First-principles data

Compound & Space group & System & Method & Remark & Result \\
\hline
In7RhGeO8 & F-43m & at 300 K & r2SCAN meta-GGA & - & upper cut-off frequency enclosing 50% of the integrated spectral thermal conductivity κ(ω) 42 cm^-1; upper cut-off frequency enclosing 90% of the integrated spectral thermal conductivity κ(ω) 116 cm^-1 \\
Cd2Nb2O7 & Ima2 & - & r2SCAN meta-GGA & - & vibrational free energy F_vib at T = 50 K 58 meV atom⁻¹; vibrational free energy F_vib at T = 100 K 55 meV atom⁻¹; vibrational free energy F_vib at T = 200 K 42 meV atom⁻¹; vibrational free energy F_vib at T = 298 K 21 meV atom⁻¹; vibrational free energy F_vib at T = 600 K -82 meV atom⁻¹; vibrational free energy F_vib at T = 1000 K -274 meV atom⁻¹ \\
Ge2TeSe & R3m & at 300 K & r2SCAN+rVV10 & - & median free path ℓ of the phonons that carry heat 14 nm; median v_g (heat carriers) 1.5 km s⁻¹; thermal-conductivity-weighted median phonon lifetime 8.9 ps \\
Cs2Rb3KI6 & C2/m & - & r2SCAN+rVV10 & - & average on-site force constant of Cs 29 N/m; average on-site force constant of Rb 25 N/m; average on-site force constant of K 18 N/m; average on-site force constant of I 25 N/m \\
SrAl2O4 & P63 & - & r2SCAN meta-GGA & - & specific heat (300 K) 0.597 kJ/(kg K) \\
Fe5Pt3 & Cmmm & - & DFT (PBEsol) & - & λ_ep (minority spin) 0.99; minority-spin transport electron-phonon coupling constant 0.98 \\
HfW2O8 & P213 & - & r2SCAN meta-GGA & signs depend on the cell's orientation & second harmonic generation (SHG) coefficient d14 -0.50 pm/V \\
CaFe2O4-type BaGd2O4 & - & - & DFT (PBEsol) & without LO-TO splitting & ω_max(Γ) 553 cm^-1 \\
SrAl2Te4 & P4/nbm & - & r2SCAN+rVV10 & - & highest lattice vibrational frequency 370 cm^-1; phonon band center 149 cm^-1; Debye characteristic temperature from the first moment of the phonon spectrum 285 K; largest gap in the phonon spectrum 112 cm^-1; zero-point energy 27.6 meV atom⁻¹; isochoric specific heat capacity (298 K) 0.252 kJ/(kg K) \\
KNa2CuO2 & I4mm & - & r2SCAN meta-GGA & - & isochoric specific heat capacity (298 K) 0.726 kJ/(kg K) \\
Ag2Zn(CO3)2 & R-3 & - & r2SCAN meta-GGA & - & electronic contribution to the dielectric constant 3.62; ionic dielectric constant 7.40; refractive index 1.90; birefringence magnitude 0.247; electronic zero-frequency reflectivity R(0) 0.097; α_e 13.6 Å³ per formula unit \\
SrMg2(PO4)2 & P-3 & - & r2SCAN meta-GGA & - & fixed-lattice dE_VBM/dT at room temperature 1.33 meV/K; ZPR_v at fixed lattice constants 621 meV; VB edge energy shift ΔE_v at room temperature excluding lattice expansion 892 meV \\